We ran HSE06 (relaxed in HSE06) on N on O's site in amorphous Ga-Zn oxide (Ga:Zn = 2:1) (at an O site originally bonded to Ga at 1.85 Å, Ga at 1.90 Å, Ga at 1.90 Å) (remark: a learned potential made the glass; not checked against measurements, and a related check on crystals missed; the RPA puts such levels lower in energy; one site in one model) and found that its transition level below conduction band (+1/-1) is 1.55 eV. When gas-phase AsH3⁺ formation via e⁻ + InCl2(AsH3) → InCl2 + AsH3⁺ + 2e⁻ is calculated with CCSD(T)//ωB97X-D3(BJ) (remark: not checked against measurements), the thermochemical threshold energy at 0 K is 10.03 eV. When Mo((CH3)3CN)(N(CH3)2)2 adsorbed on Mo(110) is calculated with r²SCAN+rVV10//rev-vdW-DF2 (remark: the same calculation in rev-vdW-DF2 missed its lab check), the formation energy (against Mo(s), CH4(g), NH3(g) and H2(g)) is 4.04 eV. When Sn replacing W in WO3 (P2_1/c) is calculated with DFT (r2SCAN) (remark: this charge state isn't settled), the distance from the Sn atom to its nearest neighbour, O (charge +2) is 1.93 Å, the displacement of the Sn atom from the lattice site (charge +2) is 0.66 Å, the distance from the Sn atom to its nearest neighbour, O (charge +1) is 1.94 Å, the displacement of the Sn atom from the lattice site (charge +1) is 0.53 Å, the distance from the Sn atom to its nearest neighbour, O (charge -2) is 1.99 Å and the displacement of the Sn atom from the lattice site (charge -2) is 0.09 Å. We ran B3LYP-D4/C-PCM on the aqueous cleavage of the Si-N bond of Si(NH2)2F-NHSiH3 (a cluster model of silicon nitride) by OH⁻ (4 further explicit waters, etchant at 1 mol/L, associative path) (remark: this method missed its lab check; ωB97M-V's Si-N barriers are far below those from measured etch rates) and found that its Gibbs energy rise at 25 °C (between the two points that set ωB97M-V's barrier) is 53.6 kJ/mol. When an O atom (bonded to 2 In and 2 Zn at 1.98 to 2.17 Å) in amorphous indium gallium zinc oxide with an atomic ratio of In:Ga:Zn = 5:1:6 (quenched, defect-free, sample ID 3) is calculated with HSE06 on r²SCAN geometries (remark: such values missed their lab check; a learned potential made the glass), the quadrupole coupling C_Q of ¹⁷O is -2.30 MHz. We ran ωB97M-V/SMD//B3LYP-D4 on the fourth transition state in the aqueous cleavage of the Si-Si bond of Si(SiH3)F2-SiH3 (a cluster model of silicon) by water (helped by ethylenediamine) (3 further explicit waters, etchant at 1 mol/L, associative path; at this point: H transfer) and found that its intrinsic atomic orbital charge on the central Si is 1.60 e and its intrinsic atomic orbital charge on the leaving Si is -0.04 e. We ran rev-vdW-DF2 on phenol adsorbed on bare TiN(100) (coverage 0.86 per nm², intact) and found that its shortest bond from adsorbate O to surface Ti is 2.43 Å. We ran HSE06-D3(BJ)//r²SCAN+rVV10 on the etch step (*N)2(*NH)Si(NH2) + HCl(g) → (*N)2(*NH)SiCl + NH3(g) (HCl replacing NH2) on a-Si3N4 surface model with 4.3 NH2 sites and 4.3 NH sites per nm² (Si site with initial Si-N bond lengths of 1.71, 1.71, 1.81 and 1.85 Å, cleavage of the 1.71 Å bond, 1.16 nm² surface cell) (remark: its edge-sharing tetrahedra may be unusually reactive; one patch of a glass that a learned potential made; one site of one small amorphous model; the surface is metastable, as it has a lower form) and found that its computed gap of the thin slab with its surface states (after the step, with any gaseous product gone) is 4.54 eV, its highest occupied level of the slab (after the step, with any gaseous product gone, relative to vacuum) is -5.49 eV and its lowest unoccupied level of the slab (after the step, with any gaseous product gone, relative to vacuum) is -0.95 eV. When a pseudomorphic Ag film on the bare TiN(100) surface (θ = 1 ML) is calculated with r²SCAN+rVV10, the work function is 4.87 eV, the shortest distance from the first layer to substrate N is 2.48 Å, the Bader charge per atom of the first layer is -0.09 e, the magnitude of the top layer's Hirshfeld spin moment per atom is 0.00 μB and the top layer's d-band centre relative to the Fermi level is -3.84 eV. We ran r²SCAN+rVV10//rev-vdW-DF2 on atomic Ti adsorbed on Si/Ti-terminated Ti5Si3(0001) (remark: the same calculation in rev-vdW-DF2 missed its lab check; run without spin, with rev-vdW-DF2's change with spin added) and found that its formation energy (against Ti(s)) is 0.03 eV. We ran DD-PBE0 on HSE06 geometries on P replacing N complexed with an interstitial H atom in GaN (charge 0, spin 1/2, about Cs symmetry, nucleus: P with 1 H at 1.69 Å and 4 Ga at 2.22 to 2.27 Å, part of the defect, 1.69 Å from the atom with the most spin) (remark: this charge is never the stable one) and found that its net spin on the atom (in its Voronoi cell) is 0.156 electrons. We ran RPBE//rev-vdW-DF2 on the reaction CCHCH2CC* + O* → CCHCHCC* + OH* on Ru(0001) (remark: not checked against measurements) and found that its reaction energy (each species adsorbed separately) is 0.61 eV. We ran r²SCAN+rVV10 on the 180° domain boundary on (31-40) in wurtzite InN (IDB*, kink density 1 per 3.5 cells, wall displacement via kink migration, ε_xx = ε_yy = +4% with z along the polar axis) (remark: not checked against measurements; one structure has almost no gap) and found that its wall energy is 189.5 mJ/m² and its barrier for the whole wall to move one step is 57.8 mJ/m². We ran HSE06 on r²SCAN+rVV10 geometries on Gd,Sc-codoped polar orthorhombic (Pca2_1) ZrO2 with Gd on 6.25% and Sc on 6.25% of the cation sites and compensating vacancies on 3.12% of the O sites (σ = 0, single SQS configuration, Zr28Gd2Sc2O62) (remark: not checked against measurements; a more distorted form of the stress-free polar phase is lower; 4f levels left out) and found that its computed band gap (counting any defect levels) is 5.04 eV. When Ni(cyclo[CCHCHCHCH]) adsorbed on Al/Ni-terminated NiAl(110) precovered with 3.2 I per nm² (A = 0.94 nm²) is calculated with rev-vdW-DF2, the shortest bond from adsorbate Ni to surface Al is 2.36 Å, the shortest bond from adsorbate Ni to surface Ni is 2.59 Å, the shortest bond from adsorbate C to surface Ni is 2.13 Å, the shortest bond from adsorbate C to surface Al is 2.16 Å, the Ni-C bond length within the adsorbate is 1.88 Å and the longest C-C bond length within the adsorbate is 1.48 Å. We ran HSE06 ΔSCF on r²SCAN+rVV10 geometries on a B atom (bonded to 3 Cl, and to N of the surface) of intact adsorbed BCl3 on AlN(0001) with 0.75 ML NH2 and 0.25 ML NH3 together capping every top Al atom (adsorbed at a surface density of 1.00 × 10¹⁴ per cm²) (remark: its lab check passed, but had no case like this; the slab has an unscreened polarization field; the slab's own field lowers the top's lines by roughly 0.55 eV against the substrate's) and found that its core-level B 1s binding energy (from the vacuum level of the adsorbate-free surface, calibrated to one measured line) is 196.45 eV. We ran ωB97M-V/SMD//B3LYP-D4 on the aqueous cleavage of the Si-O bond of Si(OH)3-OSiH3 (a cluster model of SiO2) by HF2⁻ (3 further explicit waters, etchant at 1 mol/L, associative path) (remark: this method missed its lab check) and found that its gas-phase electronic part of the Gibbs energy barrier at 25 °C is -91.4 kJ/mol, its continuum solvation part of the Gibbs energy barrier at 25 °C is 69.6 kJ/mol, its zero-point part of the Gibbs energy barrier at 25 °C is 10.3 kJ/mol, its thermal enthalpy part of the Gibbs energy barrier at 25 °C is -3.4 kJ/mol and its entropic (-TΔS) part of the Gibbs energy barrier at 25 °C is 59.5 kJ/mol. We ran r²SCAN-D4/SMD//B3LYP-D4 on the aqueous cleavage of the Si-O bond of Si(CH3)3-OSi(OH)3 (a cluster model of a silylated oxide or low-k film) by HF with H3O⁺ (1 M pre-complexed etchant, +3 explicit H2O, direct reaction, no adduct formed) (remark: this method missed its lab check) and found that its Gibbs energy of the reactant complex relative to the separated reactants (25 °C) is 19.5 kJ/mol, its Gibbs energy of the transition state relative to the separated reactants (Si-F forms, Si-O breaks and 3 H transfers, 25 °C) is 95.6 kJ/mol and its Gibbs energy of the product complex relative to the separated reactants (25 °C) is 10.6 kJ/mol. We ran RPBE on interstitial B at the Σ5 (310)[001] symmetric tilt grain boundary in RuAl with the CsCl structure (one solute per 0.84 nm² of boundary area) (remark: not checked against measurements) and found that its Rice-Wang change in the work of separation per solute atom (negative if embrittling) (solute at its most stable site on either fracture surface) is 0.08 eV. When (tert-butyl)(dimethylamino)dimethylsilane adsorbed on amorphous Al2O3 with 7.2 OH per nm² (1.11 nm² cell, gas at 10 Pa) is calculated with transition-state theory on rev-vdW-DF2//r²SCAN+rVV10 (remark: not checked against measurements; one patch of a glass that a learned potential made; the slab has a lower form), the log10 of the equilibrium fractional coverage by the intact molecule, ignoring reactions (250 °C) is -6.2. We ran PBEsol on r²SCAN geometries on slip by 1/2[11-1] on (112) in RuTi (Pm-3m) (remark: not checked against measurements) and found that its unstable stacking fault energy (relaxed only along the normal) is 1708 mJ/m² and its fault energy after the whole slip (relaxed only along the normal) is 1412 mJ/m². We ran r²SCAN ΔSCF on HSE06 geometries on an O atom (bonded to 3 Hf at 2.07 to 2.09 Å; 4.5 Å into the amorphous HfO2 from the SiO2/HfO2 interface nearest the channel's lower face) in a stack of HfO2/SiO2 on Si(001) (model 2) (remark: atoms' shifts narrowly missed their lab check; one small model of the interface; includes this model's interface dipole) and found that its core-level O 1s binding-energy shift (relative to the mean line inside the amorphous SiO2 on the channel's upper face) is -1.83 eV. We ran harmonic transition-state theory on optB88-vdW//rev-vdW-DF2 on the reaction CH2N* → HCN* + H* on Si-terminated ZrSi2(021) (axes c < a < b) (remark: the same calculation in rev-vdW-DF2 missed its lab check on barriers) and found that its log10 of the forward rate constant in s⁻¹ (200 °C) is 1.6, its log10 of the forward rate constant in s⁻¹ (300 °C) is 3.6, its log10 of the forward rate constant in s⁻¹ (400 °C) is 5.0 and its log10 of the backward rate constant in s⁻¹ (300 °C, per site at unit coverages) is 4.5.